According to r²SCAN, Hg₃Ni (space group Cmme) has a cell volume per atom of 21.3 Å^3/atom.